Computed values

| Formula | Space group | Case | Functional | Remark | Result | measured |
|---|---|---|---|---|---|---|
| SnSSe | - | two-dimensional (2D) nanosheet | DFT-r2SCAN | doubtful | electron affinity 5.0 eV | - |
| InGaNAs | Cm | - | DFT-PBE | doubtful: it includes the strain energy of another functional's geometry | formation energy per atom 0.0 eV per atom | - |
| Li-Rh compound LiRh$_3$ | Imm2 | (100) plane strained biaxially by +1.6% | PET-MAD-S 1.6 (machine-learned potential) | - | atomic volume 14 Å³ per atom | - |
| Hf$_2$ZrSiSe$_8$ | Amm2 | - | B3LYP | - | calculated lowest direct bandgap 0.974 eV | - |
| pyrite FeS2 | Pa-3 | - | DFT-r2SCAN | doubtful | directionally averaged hole effective mass (harmonic mean) 2.151 m₀ | - |
| thallium vanadium niobium oxide Tl$_6$VNbO$_8$ | Amm2 | - | MACE-MPA-0 (machine-learned potential) | doubtful: it relaxed to a cell whose proportions differ from the given one's by over 8% | lowest zone-center optical phonon frequency (negative if imaginary) -41.39 cm-1 | - |
| L10 NiFe | P4/mmm | at 15 GPa | EAM (force field) | without LO-TO splitting | maximum zone-center phonon frequency (no LO-TO splitting) 579 cm-1 | - |
| strontium vanadium carbide SrV$_2$C$_2$ | P4mm | FM ordering | DFT-PBEsol | - | magnetic moment 0.1 μB/atom | - |
| BiAsO$_4$ | I4$_1$/a | (001) plane strained biaxially by +2% | DFT-PBE | - | electron effective mass 0.56 m₀ | - |
| hexagonal GeO$_2$ | - | at a pressure of 1.5 GPa | rigid-ion Morse (force field) | - | lowest zone-center optical phonon frequency (negative if imaginary) 137.8 cm-1 | - |
| Rh-Au-Bi compound RhAuBi$_4$ | I422 | - | MACE-MPA-0 (machine-learned potential) | - | shear modulus (VRH average) 10.06 GPa; VRH-averaged elastic modulus E 28.82 GPa; elastic constant C$_{11}$ 95.13 GPa; elastic constant C$_{12}$ 59.24 GPa; elastic constant C$_{13}$ 61.65 GPa; elastic constant C$_{33}$ 84.85 GPa | - |
| Ni-Cu compound Ni$_2$Cu | I4/mmm | - | DFT (LDA) | doubtful: it includes the strain energy of another functional's geometry | formation energy per atom 0.6 eV per atom | - |
| Tl$_3$SbS$_3$ | R3m | - | GW (G0W0@PBE) | - | calculated lowest direct bandgap 1.753 eV | - |
| 1T-Li$_2$MnO$_2$ | - | +0.5% strain applied along the [0001] axis | DFT (LDA) | - | highest spin moment of any atom 4.286 Bohr magnetons | - |
| Ge$_3$N$_4$ | I$\bar{4}$3d | - | SevenNet-0+D3(BJ) (machine-learned potential) | - | atomic volume 11 Å³ per atom | - |
| In2PCl | P-6m2 | at 6 GPa | rev-vdW-DF2 | - | calculated E$_{gap}$ 0.0 eV | - |
| copper aluminum chromium sulfide CuAlCr$_4$S$_8$ | F$\bar{4}$3m | (001) plane strained biaxially by -0.75% | DFT-r2SCAN | - | magnetic moment 0.9 μB/atom | - |
| lithium aluminum oxide LiAlO$_2$ | R$\bar{3}$m | - | DFT-PBE | doubtful: the cell is unstable against strain in DFT | elastic constant C$_{11}$ 270.1 GPa; elastic constant C$_{12}$ 73.15 GPa; elastic constant C$_{13}$ 22.41 GPa; elastic constant C$_{33}$ 403.7 GPa; elastic constant C$_{44}$ -38.95 GPa | - |
| Ta-Cu compound TaCu | C2/m | (010) plane strained biaxially by -1% | optB88-vdW | - | atomic volume 15 Å³ per atom | - |
| vanadium titanium silicide VTiSi$_4$ | F222 | - | PET-OMat-S (machine-learned potential) | - | bulk elastic modulus 157 GPa | - |
| magnesium zinc oxide MgZn$_2$O$_3$ | P6$_3$mc | - | AM05 | doubtful: it includes the strain energy of another functional's geometry | formation energy per atom -1.8 eV per atom | - |
| hafnium tin sulfide HfSnS$_4$ | - | two-dimensional (2D) nanosheet | DFT-PBEsol | - | electron affinity 6.6 eV | - |
| ordered Zr$_{0.5}$Hf$_{0.5}$O$_2$ | I$\bar{4}$m2 | - | DFT-PBEsol | - | calculated E$_{gap}$ 4.0 eV | - |
| cubic perovskite CsCaF3 | Pm-3m | +3.38% shear strain between [110] and [001] | DFT-PBEsol | - | calculated E$_{gap}$ 7.0 eV | - |
| Co-Pt-Ni-Al compound CoPt$_2$NiAl$_4$ | Pm | - | DFT (LDA) | - | atomic volume 13 Å³ per atom | - |
| copper indium oxide Cu$_2$In$_2$O$_5$ | P6$_3$/mmc | - | MACE-MPA-0 (machine-learned potential) | - | formation energy per atom -1.1 eV per atom | - |
| ordered Hf$_{0.5}$Zr$_{0.5}$N | P4/mmm | +1% strain applied along the [100] axis | SevenNet-0 (machine-learned potential) | without LO-TO splitting | maximum zone-center phonon frequency (no LO-TO splitting) 374 cm-1 | - |
| zinc-blende CuCl | F$\bar{4}$3m | - | revTPSS | - | calculated E$_{gap}$ 0.6 eV | band gap 3.3 eV |
| TiTa3C4 | Pmmm | on the lattice of ZrTa3C4 | DFT (LDA) | doubtful: the k-mesh, or the interpolation on it, may be too coarse | DOS at E$_F$ 0.387 states/eV per atom | - |
| titanium oxide TiO$_2$ | Fd$\bar{3}$m | (110) plane strained biaxially by -0.75% | DFT-PBEsol | - | electron effective mass 0.92 m₀ | unstrained TiO2 (anatase, I41/amd): electron mass 1 m_e (smallest effective mass, slightly oxygen-deficient) |
| Al$_4$Te$_2$SeS | P3m1 | at a pressure of 2 GPa | PBE+D3(BJ) | without LO-TO splitting | maximum zone-center phonon frequency (no LO-TO splitting) 470 cm-1 | - |
| YScInN3 | P3m1 | - | MACE-MPA-0 (machine-learned potential) | - | lowest zone-center optical phonon frequency (negative if imaginary) 63.21 cm-1 | - |